Relaxed structures from a DFT study of these cases:
- a Si dangling bond (backed by three O) with Al in place of the Si near the interface of SiO2 on Si(110)
- a Si dangling bond (backed by three O) near the interface of SiO2 on Si(110)

They can include metastable forms and reference structures, such as a clean host or a free molecule. Learned potentials proposed many of the starting structures, and made any amorphous part.

A periodic cell (AlH5O73Si151), relaxed in r2SCAN:
230
Lattice="10.8886 0 0 0 11.5491 0 -0.1241 0.8352 31.0585" pbc="T T T"
Si 1.526 4.109 0.549
Si 1.494 0.325 0.623
Si 7.933 2.214 0.59
Si 7.966 6.113 0.622
Si 2.884 6.044 0.748
Si 1.515 7.918 0.689
Si 2.761 9.907 0.725
Si 6.678 0.229 0.754
Si 2.902 2.211 0.773
Si 8.123 9.927 0.816
Si 6.673 4.17 0.851
Si 6.705 8.067 0.899
Si 9.507 2.223 2.416
Si 0.034 4.134 2.437
Si 9.533 6.066 2.433
Si 0.016 0.32 2.504
Si -0.001 7.993 2.52
Si 5.407 0.259 2.72
Si 4.106 6.045 2.738
Si 4.032 9.908 2.703
Si 9.542 9.937 2.662
Si 4.079 2.202 2.779
Si 5.417 4.123 2.793
Si 5.406 8.005 2.815
Si 8.203 2.207 4.445
Si 1.306 0.299 4.51
Si 1.303 4.136 4.471
Si 8.203 6.058 4.451
Si 1.309 7.984 4.508
Si 6.832 0.288 4.571
Si 2.659 2.215 4.611
Si 6.858 4.13 4.6
Si 2.66 6.059 4.567
Si 6.846 7.984 4.631
Si 2.654 9.917 4.577
Si 8.19 9.917 4.589
Si 9.513 2.205 6.416
Si -0.024 4.133 6.424
Si 9.514 6.061 6.422
Si -0.018 0.286 6.461
Si 5.431 0.289 6.472
Si 4.067 2.216 6.494
Si 5.443 4.136 6.486
Si 4.063 6.054 6.467
Si -0.018 7.982 6.46
Si 5.43 7.98 6.508
Si 4.062 9.91 6.474
Si 9.521 9.91 6.509
Si 8.141 2.207 8.347
Si 1.353 0.283 8.384
Si 6.778 0.282 8.4
Si 2.709 2.211 8.409
Si 1.342 4.132 8.358
Si 6.785 4.133 8.407
Si 2.709 6.054 8.389
Si 8.142 6.061 8.355
Si 1.352 7.979 8.384
Si 6.777 7.981 8.432
Si 2.713 9.905 8.408
Si 8.138 9.906 8.412
Si -0.02 0.278 10.305
Si 5.417 0.279 10.325
Si 4.059 2.206 10.332
Si 9.505 2.201 10.273
Si -0.028 4.132 10.28
Si 5.421 4.131 10.326
Si 4.061 6.055 10.315
Si 9.504 6.06 10.281
Si -0.014 7.98 10.313
Si 4.06 9.901 10.346
Si 9.511 9.901 10.32
Si 5.422 7.98 10.357
Si 2.679 2.201 12.238
Si 8.138 2.196 12.196
Si 1.327 4.134 12.21
Si 6.787 4.129 12.238
Si 2.694 6.056 12.225
Si 8.145 6.058 12.211
Si 8.155 9.9 12.243
Si 1.329 11.819 12.243
Si 6.784 11.814 12.239
Si 1.333 7.981 12.258
Si 6.784 7.987 12.283
Si 2.697 9.903 12.277
Si 4.063 2.181 14.134
Si 9.511 2.19 14.099
Si -0.036 4.12 14.131
Si 5.405 4.112 14.147
Si 4.078 6.069 14.126
Si 9.495 6.061 14.135
Si -0.028 7.98 14.194
Si 5.413 7.995 14.214
Si 4.032 9.905 14.233
Si 9.492 9.894 14.18
Si -0.029 11.816 14.171
Si 5.416 11.821 14.159
Si 8.2 2.195 16.03
Si 1.444 4.098 15.963
Si 8.066 6.048 16.004
Si 2.693 6.062 16.006
Si 2.759 2.156 16.075
Si 6.774 4.092 16.052
Si 8.075 9.905 16.068
Si 1.307 11.845 16.12
Si 6.772 11.85 16.079
Si 1.29 7.969 16.16
Si 6.702 7.99 16.196
Si 2.661 9.902 16.19
Si 9.49 5.922 17.832
Si 9.619 2.318 17.936
Si 0.167 4.178 17.872
Si 4.006 5.995 17.93
Si 4.106 2.178 18.02
Si 5.423 4.115 17.989
Si 10.674 7.948 18.013
Si 9.405 9.947 17.98
Si 5.455 11.797 18.038
Si 5.257 7.944 18.14
Si -0.063 11.81 18.063
Si 3.973 9.982 18.185
O 8.552 2.748 19.125
H 3.198 2.198 19.206
O 8.588 5.495 19.157
O 1.005 4.314 19.304
O 3.05 5.988 19.269
O 6.334 4.144 19.369
O 8.517 10.064 19.372
O 0.842 11.598 19.427
O 6.434 11.709 19.363
O 6.034 7.645 19.577
O 3.107 10.273 19.577
Si 7.912 4.123 19.705
Si 1.911 5.33 20.195
Si 0.267 7.891 20.298
Si 7.418 10.816 20.287
Si 1.738 10.64 20.384
O 1.024 6.538 20.802
O 1.027 9.244 20.781
H 9.822 7.903 20.923
Si 6.082 8.139 21.11
O 6.614 9.669 21.097
O 8.182 4.065 21.271
O 2.593 4.529 21.406
O 8.092 11.817 21.361
O 4.635 8.161 21.847
O 1.892 11.413 21.79
O 6.985 7.109 21.999
O 3.081 2.076 22.245
O 5.011 3.901 22.36
Si 3.404 3.647 22.46
Si 8.723 4.529 22.697
O 9.199 6.08 22.738
Si 7.749 0.76 22.867
Si 2.115 0.982 22.939
O 6.628 1.915 22.869
O 10.01 3.67 23.125
Si 8.13 7.223 23.152
O 8.495 8.801 23.214
Si 6.114 3.336 23.424
O 0.764 1.682 23.505
Si 4.54 8.309 23.464
O 9.099 1.247 23.588
O 7.421 4.277 23.654
O 7.138 11.092 23.7
O 3.375 9.335 23.853
Si 10.245 2.307 23.964
O 2.943 3.969 23.986
O 5.977 8.81 24.029
O 4.127 6.861 24.086
H 0.526 9.728 24.095
Si 7.409 9.596 24.187
O 2.807 11.826 24.22
O 7.835 6.853 24.739
O 5.332 3.217 24.848
Si 2.576 10.341 24.837
O 1.002 9.955 24.897
Si 3.854 3.707 25.31
O 10.098 2.704 25.54
Si 3.429 6.578 25.523
O 1.806 6.732 25.466
O 8.051 9.559 25.639
O 10.19 7.312 26.035
O 3.893 5.129 26.074
Si 8.738 6.618 26.052
O 3.183 2.594 26.251
O 8.994 5.044 26.259
O 3.122 10.22 26.355
O 3.924 7.653 26.583
Si 9.425 3.547 26.744
Si 0.778 7.072 26.668
O 5.595 9.565 26.835
Si 4.099 9.168 27.113
Al 7.234 9.299 27.103
O 7.86 7.346 27.342
O 8.089 2.867 27.37
O 1.282 1.34 27.599
O 1.235 8.345 27.553
Si 2.584 2.287 27.707
O 0.784 5.857 27.724
O 10.436 3.646 28.005
O 2.145 3.682 28.421
O 9.838 11.871 28.414
O 7.329 5.064 28.542
O 7.588 10.284 28.459
O 3.692 1.527 28.618
Si 0.77 4.518 28.6
O 9.912 9.262 28.552
Si 7.394 3.451 28.712
O 3.835 9.026 28.72
O 5.871 2.951 28.825
Si 7.317 6.634 28.778
Si 0.613 9.142 28.805
Si 0.516 12.09 28.773
O 5.837 7.244 28.908
O 1.226 10.635 28.916
Si 9.044 10.566 28.998
Si 4.781 2.104 29.661
Si 4.691 8.084 29.713
O 8.261 3.071 30.038
O 8.262 7.013 30.04
O 0.638 1.311 30.199
O 0.572 4.876 30.168
O 0.784 8.425 30.24
O 5.557 0.946 30.483
O 3.735 7.023 30.47
O 9.062 10.72 30.614
H 3.571 10.775 30.639
O 3.991 3.058 30.702
H 5.602 5.063 30.763
O 5.464 9.039 30.751

A periodic cell (AlH5O73Si151), relaxed in r2SCAN:
230
Lattice="10.8886 0 0 0 11.5491 0 -0.1241 0.8352 31.0585" pbc="T T T"
Si 1.528 4.102 0.534
Si 1.526 0.328 0.626
Si 7.932 2.178 0.617
Si 7.963 6.098 0.616
Si 2.869 6.053 0.688
Si 1.445 7.91 0.675
Si 2.738 9.876 0.71
Si 6.639 0.225 0.834
Si 2.922 2.214 0.779
Si 6.677 4.15 0.842
Si 6.702 8.062 0.83
Si 8.098 9.953 0.836
Si 9.508 2.209 2.426
Si 0.033 4.125 2.429
Si 9.523 6.051 2.436
Si 0.018 0.306 2.492
Si 0 7.968 2.552
Si 4.082 6.056 2.699
Si 4.009 9.893 2.694
Si 9.548 9.917 2.658
Si 5.361 0.26 2.767
Si 4.069 2.22 2.795
Si 5.412 4.135 2.782
Si 5.403 8.007 2.76
Si 8.192 2.203 4.446
Si 1.302 0.29 4.503
Si 1.294 4.136 4.469
Si 8.198 6.051 4.451
Si 1.305 7.972 4.531
Si 6.825 0.279 4.583
Si 2.644 2.215 4.617
Si 6.846 4.13 4.596
Si 2.663 6.053 4.557
Si 6.836 7.976 4.595
Si 2.645 9.905 4.577
Si 8.185 9.907 4.58
Si 9.506 2.202 6.414
Si 10.857 4.132 6.421
Si 9.503 6.056 6.424
Si -0.026 0.281 6.453
Si 5.428 0.283 6.481
Si 4.062 2.21 6.494
Si 5.439 4.129 6.486
Si 4.063 6.048 6.46
Si -0.026 7.974 6.472
Si 5.429 7.974 6.486
Si 4.06 9.904 6.468
Si 9.515 9.903 6.505
Si 8.14 2.202 8.348
Si 1.349 0.277 8.376
Si 6.777 0.278 8.404
Si 2.705 2.206 8.408
Si 1.34 4.128 8.352
Si 6.781 4.127 8.408
Si 2.709 6.049 8.385
Si 8.136 6.055 8.355
Si 1.35 7.973 8.389
Si 6.774 7.976 8.417
Si 2.711 9.9 8.403
Si 8.135 9.901 8.409
Si 4.057 2.201 10.331
Si 9.506 2.197 10.27
Si -0.027 4.128 10.276
Si 5.42 4.125 10.329
Si 4.061 6.05 10.314
Si 9.503 6.055 10.277
Si -0.014 7.974 10.316
Si 5.421 7.976 10.347
Si 4.059 9.897 10.339
Si 9.511 9.895 10.316
Si -0.02 11.822 10.299
Si 5.417 11.824 10.326
Si 2.68 2.197 12.237
Si 8.141 2.193 12.193
Si 1.33 4.131 12.206
Si 6.788 4.125 12.24
Si 2.698 6.052 12.229
Si 8.146 6.054 12.206
Si 8.158 9.895 12.24
Si 1.33 11.814 12.236
Si 6.788 11.81 12.235
Si 1.335 7.975 12.259
Si 6.785 7.982 12.274
Si 2.699 9.898 12.27
Si 4.068 2.179 14.132
Si 9.519 2.189 14.093
Si -0.029 4.12 14.127
Si 4.081 6.065 14.134
Si 9.498 6.056 14.127
Si 5.41 4.109 14.155
Si -0.022 7.973 14.195
Si 5.415 7.991 14.208
Si 4.036 9.9 14.223
Si 9.497 9.888 14.177
Si -0.024 11.812 14.165
Si 5.418 11.818 14.151
Si 8.209 2.194 16.023
Si 1.452 4.099 15.961
Si 8.072 6.047 15.996
Si 2.708 6.059 16.027
Si 2.766 2.158 16.073
Si 6.782 4.089 16.062
Si 8.077 9.901 16.061
Si 1.318 11.842 16.109
Si 6.782 11.85 16.063
Si 1.296 7.962 16.162
Si 6.703 7.984 16.19
Si 2.666 9.894 16.175
Si 9.496 5.929 17.821
Si 9.629 2.318 17.925
Si 0.169 4.183 17.864
Si 4.115 2.175 18.019
Si 5.447 4.105 18.015
Si 4.021 5.979 17.963
Si 10.679 7.953 18.016
Si 9.412 9.951 17.969
Si -0.054 11.81 18.046
Si 5.457 11.793 18.009
Si 5.272 7.935 18.146
Si 3.986 9.973 18.159
O 8.565 2.744 19.116
O 8.586 5.5 19.139
H 3.21 2.182 19.208
O 0.996 4.326 19.301
O 3.082 5.945 19.314
O 6.426 11.699 19.339
O 6.356 4.13 19.401
O 8.527 10.076 19.362
O 0.856 11.601 19.405
O 3.128 10.281 19.547
O 6.071 7.66 19.58
Si 7.944 4.122 19.709
Si 1.9 5.323 20.213
Si 0.281 7.914 20.302
Si 7.422 10.829 20.266
Si 1.766 10.655 20.36
O 1.028 6.552 20.799
O 1.063 9.259 20.764
H 9.842 7.942 20.942
Si 6.089 8.163 21.11
O 6.641 9.686 21.104
O 8.289 4.075 21.262
O 8.079 11.863 21.32
O 2.513 4.501 21.45
O 1.962 11.46 21.736
O 4.614 8.204 21.793
O 6.962 7.157 22.055
O 3.115 2.092 22.371
O 4.969 3.972 22.357
Si 3.372 3.681 22.516
Si 8.745 4.577 22.708
O 9.194 6.139 22.75
Si 7.709 0.817 22.812
O 6.602 1.987 22.813
Si 2.095 0.975 22.943
O 9.999 3.723 23.23
Si 8.104 7.245 23.218
O 8.43 8.836 23.337
O 0.725 1.693 23.424
Si 6.097 3.405 23.387
Si 4.459 8.33 23.404
O 9.046 1.288 23.557
O 7.395 4.353 23.597
O 7.058 11.153 23.629
O 3.229 9.282 23.787
Si 10.229 2.296 23.962
O 2.947 4.052 24.045
O 4.117 6.858 24.012
O 5.853 8.898 24.02
Si 7.282 9.666 24.174
O 2.683 11.77 24.253
O 0.763 10.074 24.512
H 0.322 9.225 24.579
Si 2.353 10.257 24.739
O 5.358 3.289 24.835
O 7.832 6.839 24.788
Si 3.901 3.801 25.34
Si 3.576 6.692 25.534
O 10.134 2.551 25.569
O 1.969 6.948 25.616
O 7.757 9.771 25.702
O 10.265 7.172 25.905
Si 8.789 6.487 26.049
O 9.06 4.895 26.135
O 3.978 5.231 26.105
O 3.278 2.672 26.295
O 2.742 9.994 26.296
O 4.303 7.842 26.389
Si 9.462 3.445 26.738
Si 0.781 7.037 26.708
O 5.204 10.282 26.91
Al 6.859 10.32 27.006
Si 3.976 9.283 27.064
O 8.121 2.795 27.393
O 8.084 7.069 27.39
O 1.386 1.304 27.561
Si 2.659 2.28 27.72
O 0.857 5.759 27.666
O 0.977 8.304 27.678
O 10.468 3.584 28.003
O 7.499 10.958 28.413
O 9.896 12.07 28.394
O 2.179 3.635 28.477
O 9.68 9.468 28.55
O 3.734 1.481 28.632
Si 0.794 4.461 28.601
O 3.8 8.9 28.639
O 7.342 4.96 28.665
O 5.922 2.834 28.849
Si 7.439 3.359 28.755
Si 7.389 6.555 28.756
O 5.893 7.185 28.835
Si 0.58 12.134 28.757
Si 0.359 9.189 28.861
O 1.13 10.616 28.925
Si 8.976 10.871 28.987
Si 4.734 8.012 29.627
Si 4.802 2.054 29.699
O 8.298 2.943 30.078
O 8.28 6.978 30.056
O 0.739 1.355 30.174
O 0.569 4.865 30.153
O 0.493 8.503 30.317
O 3.771 6.996 30.442
O 5.52 0.894 30.564
O 5.512 9.018 30.626
H 3.548 10.715 30.621
O 8.99 10.939 30.6
O 4.009 3.045 30.705
H 5.593 5.041 30.769

A periodic cell (AlH5O73Si151), relaxed in HSE06:
230
Lattice="10.8886 0 0 0 11.5491 0 -0.1241 0.8352 31.0585" pbc="T T T"
Si 1.531 4.098 0.549
Si 7.933 2.183 0.647
Si 7.961 6.1 0.634
Si 1.533 0.324 0.659
Si 2.869 6.054 0.7
Si 1.444 7.91 0.697
Si 2.74 9.873 0.745
Si 2.925 2.214 0.804
Si 6.696 8.06 0.849
Si 6.633 0.233 0.859
Si 6.678 4.153 0.869
Si 8.084 9.957 0.853
Si 9.51 2.21 2.45
Si 0.032 4.127 2.442
Si 0.016 0.306 2.513
Si 9.522 6.051 2.452
Si -0.004 7.968 2.569
Si 4.081 6.055 2.713
Si 4.011 9.893 2.722
Si 9.546 9.918 2.667
Si 5.358 0.262 2.791
Si 4.074 2.223 2.817
Si 5.413 4.138 2.805
Si 5.4 8.006 2.778
Si 1.302 0.291 4.518
Si 8.193 2.205 4.462
Si 1.293 4.138 4.478
Si 8.199 6.051 4.463
Si 1.304 7.972 4.543
Si 6.828 0.28 4.598
Si 2.641 2.217 4.629
Si 6.848 4.132 4.613
Si 2.66 6.054 4.567
Si 6.837 7.976 4.607
Si 2.642 9.905 4.596
Si 8.186 9.907 4.589
Si 9.508 2.203 6.424
Si 10.856 4.134 6.428
Si 9.505 6.057 6.431
Si -0.027 0.282 6.462
Si 5.427 0.284 6.489
Si 4.063 2.211 6.5
Si 5.438 4.13 6.495
Si 4.064 6.049 6.465
Si -0.027 7.975 6.48
Si 5.429 7.975 6.494
Si 4.062 9.904 6.479
Si 9.516 9.903 6.51
Si 1.351 0.278 8.379
Si 6.778 0.279 8.408
Si 2.705 2.206 8.409
Si 8.139 2.203 8.351
Si 1.342 4.129 8.354
Si 6.782 4.128 8.412
Si 2.709 6.05 8.387
Si 8.136 6.056 8.357
Si 1.352 7.974 8.392
Si 6.775 7.977 8.42
Si 2.711 9.901 8.408
Si 8.134 9.901 8.41
Si 4.059 2.201 10.327
Si 9.508 2.198 10.268
Si -0.026 4.13 10.273
Si 5.42 4.126 10.326
Si 4.063 6.051 10.311
Si 9.505 6.056 10.273
Si -0.014 7.975 10.313
Si 5.422 7.976 10.347
Si 4.062 9.898 10.339
Si 9.512 9.896 10.313
Si -0.02 11.822 10.297
Si 5.418 11.824 10.324
Si 2.679 2.198 12.227
Si 8.141 2.194 12.186
Si 1.332 4.133 12.198
Si 6.79 4.126 12.231
Si 2.699 6.053 12.222
Si 8.147 6.055 12.197
Si 8.159 9.895 12.233
Si 1.333 11.813 12.227
Si 6.791 11.81 12.229
Si 1.338 7.976 12.251
Si 6.788 7.983 12.269
Si 2.7 9.898 12.264
Si 4.071 2.18 14.114
Si 9.523 2.189 14.079
Si -0.028 4.121 14.115
Si 5.41 4.111 14.138
Si 4.083 6.067 14.124
Si 9.502 6.059 14.112
Si 5.419 11.819 14.139
Si -0.02 7.974 14.182
Si 5.418 7.992 14.199
Si 4.039 9.9 14.212
Si 9.499 9.887 14.166
Si -0.023 11.812 14.151
Si 1.461 4.099 15.941
Si 8.212 2.195 16.004
Si 6.79 4.088 16.033
Si 8.071 6.05 15.973
Si 2.71 6.062 16.014
Si 8.076 9.9 16.045
Si 6.786 11.85 16.046
Si 2.772 2.158 16.051
Si 1.295 7.963 16.147
Si 1.324 11.843 16.087
Si 6.702 7.984 16.182
Si 2.665 9.894 16.158
Si 0.175 4.187 17.84
Si 9.498 5.928 17.792
Si 9.639 2.322 17.899
Si 4.029 5.97 17.946
Si 9.413 9.96 17.95
Si 4.125 2.174 17.989
Si 5.459 4.1 17.982
Si 10.67 7.955 17.993
Si -0.047 11.815 18.019
Si 5.459 11.789 17.988
Si 5.266 7.934 18.139
Si 3.982 9.976 18.141
O 8.586 2.744 19.097
O 8.591 5.493 19.105
H 3.223 2.189 19.178
O 0.996 4.331 19.277
O 3.104 5.907 19.3
O 8.538 10.1 19.344
O 6.419 11.687 19.321
O 6.371 4.117 19.361
O 0.858 11.61 19.378
O 3.126 10.299 19.525
O 6.055 7.664 19.576
Si 7.954 4.117 19.68
Si 1.905 5.316 20.193
Si 7.423 10.833 20.25
Si 0.287 7.915 20.274
Si 1.762 10.664 20.335
O 1.064 9.263 20.719
O 1.05 6.561 20.759
H 9.859 7.934 20.933
Si 6.094 8.165 21.105
O 6.658 9.68 21.083
O 8.289 4.081 21.233
O 8.062 11.871 21.308
O 2.489 4.499 21.444
O 1.933 11.457 21.72
O 4.627 8.214 21.797
O 6.965 7.162 22.051
O 4.937 3.943 22.341
O 3.064 2.088 22.357
Si 3.341 3.67 22.507
Si 8.72 4.57 22.687
O 9.18 6.127 22.744
Si 7.688 0.806 22.804
O 6.585 1.977 22.812
Si 2.055 0.967 22.931
O 9.955 3.702 23.226
Si 8.101 7.238 23.221
O 8.433 8.826 23.339
O 0.684 1.676 23.417
Si 6.071 3.395 23.37
Si 4.468 8.334 23.405
O 9.015 1.269 23.569
O 7.358 4.358 23.556
O 7.034 11.134 23.599
O 3.257 9.306 23.784
Si 10.194 2.282 23.963
O 2.932 4.041 24.038
O 4.093 6.871 24.011
O 5.868 8.873 24.027
Si 7.284 9.661 24.165
O 2.652 11.772 24.241
O 0.779 10.036 24.517
H 0.359 9.178 24.574
Si 2.362 10.257 24.738
O 5.342 3.288 24.821
O 7.845 6.833 24.793
Si 3.889 3.8 25.329
Si 3.565 6.696 25.534
O 10.107 2.546 25.568
O 1.962 6.951 25.638
O 7.763 9.798 25.686
O 10.264 7.156 25.935
O 9.045 4.888 26.145
O 3.97 5.231 26.085
Si 8.786 6.479 26.063
O 3.274 2.678 26.296
O 2.765 10 26.29
O 4.3 7.837 26.39
Si 9.46 3.444 26.748
Si 0.78 7.04 26.734
O 5.221 10.272 26.91
Al 6.873 10.348 26.989
Si 3.991 9.28 27.064
O 8.133 2.798 27.43
O 8.076 7.059 27.401
O 1.406 1.302 27.593
Si 2.672 2.288 27.728
O 0.872 5.776 27.703
O 0.968 8.314 27.694
O 10.487 3.597 27.991
O 7.522 10.984 28.388
O 9.918 12.076 28.426
O 2.189 3.642 28.477
O 3.76 1.504 28.633
Si 0.806 4.463 28.612
O 3.822 8.9 28.638
O 9.686 9.481 28.577
O 7.355 4.961 28.696
Si 7.454 3.365 28.79
Si 7.39 6.555 28.775
Si 0.6 12.132 28.787
O 5.939 2.845 28.89
O 5.891 7.173 28.855
Si 0.362 9.196 28.883
O 1.141 10.614 28.948
Si 8.981 10.884 28.998
Si 4.737 8.01 29.638
Si 4.808 2.066 29.721
O 8.308 2.956 30.115
O 8.272 6.982 30.077
O 0.76 1.344 30.205
O 0.582 4.846 30.166
O 0.5 8.513 30.337
O 3.763 7.009 30.454
O 5.517 0.907 30.591
O 5.516 9.008 30.641
O 8.954 10.946 30.608
O 4.001 3.045 30.723
H 3.553 10.712 30.659
H 5.591 5.038 30.799

A periodic cell (AlH5O73Si151), relaxed in HSE06:
230
Lattice="10.8886 0 0 0 11.5491 0 -0.1241 0.8352 31.0585" pbc="T T T"
Si 7.935 2.223 0.621
Si 1.53 4.108 0.562
Si 7.963 6.119 0.641
Si 1.501 0.323 0.653
Si 1.515 7.919 0.716
Si 6.671 0.243 0.783
Si 2.905 2.212 0.798
Si 2.885 6.047 0.761
Si 2.764 9.905 0.759
Si 8.109 9.938 0.835
Si 6.674 4.176 0.879
Si 6.699 8.07 0.916
Si 9.509 2.226 2.438
Si 0.034 4.138 2.448
Si 9.533 6.068 2.449
Si 0.015 0.322 2.523
Si -0.003 7.994 2.54
Si 5.402 0.264 2.745
Si 4.033 9.911 2.731
Si 9.542 9.939 2.671
Si 4.081 2.208 2.8
Si 5.418 4.128 2.817
Si 4.104 6.047 2.752
Si 5.402 8.007 2.83
Si 1.306 0.301 4.524
Si 8.204 2.21 4.46
Si 1.301 4.14 4.481
Si 8.204 6.06 4.462
Si 1.308 7.986 4.523
Si 6.835 0.29 4.585
Si 2.656 2.219 4.624
Si 6.861 4.133 4.617
Si 2.658 6.062 4.578
Si 6.848 7.985 4.64
Si 2.651 9.919 4.596
Si 8.191 9.918 4.597
Si 9.514 2.207 6.425
Si -0.025 4.136 6.43
Si 9.514 6.062 6.429
Si -0.02 0.288 6.469
Si 5.431 0.291 6.48
Si 4.068 2.218 6.5
Si 5.442 4.138 6.495
Si 4.064 6.056 6.473
Si -0.019 7.983 6.469
Si 5.43 7.982 6.514
Si 4.064 9.912 6.484
Si 9.522 9.911 6.515
Si 1.355 0.284 8.386
Si 6.779 0.284 8.403
Si 2.709 2.212 8.411
Si 8.141 2.208 8.35
Si 1.344 4.133 8.358
Si 6.786 4.135 8.411
Si 2.71 6.055 8.392
Si 8.142 6.062 8.357
Si 1.354 7.98 8.387
Si 6.779 7.982 8.434
Si 2.713 9.906 8.413
Si 8.137 9.907 8.413
Si -0.02 0.278 10.302
Si 5.418 0.279 10.324
Si 4.061 2.206 10.329
Si 9.507 2.202 10.27
Si -0.027 4.133 10.276
Si 5.421 4.132 10.324
Si 4.063 6.056 10.313
Si 9.506 6.061 10.276
Si -0.014 7.981 10.311
Si 4.062 9.902 10.345
Si 9.512 9.902 10.317
Si 5.423 7.98 10.356
Si 2.678 2.2 12.228
Si 8.139 2.196 12.187
Si 1.329 4.135 12.202
Si 6.79 4.13 12.229
Si 2.695 6.057 12.219
Si 8.147 6.059 12.202
Si 1.335 7.981 12.25
Si 8.156 9.9 12.237
Si 1.331 11.817 12.234
Si 6.787 11.813 12.232
Si 6.787 7.987 12.277
Si 2.699 9.902 12.27
Si 4.067 2.18 14.117
Si 9.517 2.189 14.083
Si -0.034 4.121 14.118
Si 5.404 4.112 14.131
Si 4.08 6.07 14.116
Si 9.499 6.062 14.119
Si 5.417 11.82 14.147
Si -0.025 7.98 14.181
Si 5.415 7.995 14.205
Si 4.035 9.903 14.223
Si 9.494 9.892 14.17
Si -0.027 11.815 14.157
Si 1.452 4.097 15.943
Si 8.205 2.193 16.01
Si 6.784 4.09 16.023
Si 8.066 6.05 15.981
Si 2.696 6.063 15.994
Si 2.764 2.155 16.053
Si 1.29 7.968 16.146
Si 8.075 9.904 16.053
Si 1.314 11.844 16.098
Si 6.777 11.849 16.062
Si 6.701 7.989 16.186
Si 2.661 9.9 16.172
Si 0.172 4.18 17.847
Si 9.492 5.919 17.803
Si 9.629 2.319 17.907
Si 4.016 5.983 17.914
Si 4.117 2.176 17.99
Si 5.437 4.107 17.956
Si 10.665 7.948 17.991
Si 9.405 9.954 17.963
Si -0.056 11.812 18.036
Si 5.458 11.793 18.017
Si 5.252 7.942 18.131
Si 3.97 9.984 18.166
O 8.572 2.742 19.1
O 8.592 5.484 19.122
H 3.214 2.204 19.177
O 6.349 4.128 19.331
O 1.003 4.318 19.279
O 3.076 5.945 19.258
O 6.427 11.696 19.346
O 8.527 10.088 19.355
O 0.844 11.605 19.401
O 6.022 7.649 19.57
O 3.107 10.29 19.553
Si 7.924 4.113 19.674
Si 1.916 5.319 20.175
Si 0.276 7.891 20.27
Si 7.417 10.818 20.273
Si 1.736 10.648 20.358
O 1.034 9.246 20.737
O 1.046 6.545 20.763
H 9.842 7.896 20.915
Si 6.086 8.138 21.102
O 6.629 9.661 21.077
O 8.191 4.06 21.238
O 2.566 4.519 21.402
O 8.073 11.821 21.355
O 4.644 8.166 21.844
O 1.866 11.409 21.772
O 6.985 7.111 21.993
O 3.033 2.07 22.237
O 4.979 3.869 22.343
Si 3.373 3.633 22.453
Si 8.702 4.519 22.674
O 9.182 6.066 22.727
Si 7.727 0.747 22.864
Si 2.075 0.972 22.929
O 6.604 1.898 22.871
O 9.974 3.655 23.126
Si 8.124 7.212 23.153
O 8.497 8.786 23.213
Si 6.087 3.322 23.405
O 0.724 1.665 23.497
Si 4.545 8.312 23.458
O 9.067 1.236 23.597
O 7.385 4.277 23.608
O 7.125 11.07 23.686
O 3.404 9.364 23.838
Si 10.212 2.296 23.967
O 2.928 3.959 23.98
O 5.987 8.784 24.028
O 4.099 6.879 24.08
H 0.545 9.699 24.091
Si 7.41 9.581 24.18
O 2.767 11.823 24.212
O 7.847 6.844 24.743
O 5.318 3.219 24.834
Si 2.582 10.336 24.832
O 1.02 9.912 24.893
Si 3.844 3.709 25.3
O 10.072 2.699 25.541
Si 3.42 6.586 25.523
O 1.799 6.738 25.491
O 8.054 9.556 25.629
O 3.891 5.134 26.053
Si 8.734 6.611 26.065
O 10.187 7.296 26.062
O 3.184 2.603 26.254
O 8.98 5.036 26.269
O 3.138 10.213 26.345
O 3.93 7.653 26.581
Si 0.774 7.075 26.694
Si 9.423 3.546 26.754
O 5.604 9.56 26.841
Si 4.11 9.164 27.113
Al 7.245 9.319 27.097
O 8.1 2.868 27.408
O 7.86 7.344 27.353
O 1.308 1.338 27.63
O 1.216 8.349 27.581
Si 2.601 2.296 27.716
O 0.794 5.865 27.75
O 10.453 3.653 27.996
O 2.155 3.689 28.422
O 7.605 10.324 28.43
O 9.862 11.884 28.436
O 3.722 1.551 28.618
Si 0.781 4.519 28.608
O 7.347 5.069 28.567
O 9.908 9.279 28.592
Si 7.41 3.461 28.746
O 3.85 9.021 28.719
Si 7.32 6.639 28.793
Si 0.606 9.148 28.835
Si 0.537 12.09 28.799
O 5.889 2.969 28.867
O 5.837 7.233 28.922
O 1.234 10.633 28.941
Si 9.045 10.592 29.008
Si 4.79 2.119 29.683
Si 4.696 8.082 29.721
O 8.271 3.086 30.075
O 8.252 7.021 30.062
O 0.659 1.302 30.227
O 0.587 4.862 30.178
O 0.78 8.438 30.27
O 5.556 0.962 30.511
O 3.734 7.036 30.487
O 9.022 10.751 30.619
O 3.983 3.059 30.72
H 3.576 10.769 30.674
H 5.601 5.064 30.794
O 5.473 9.033 30.757
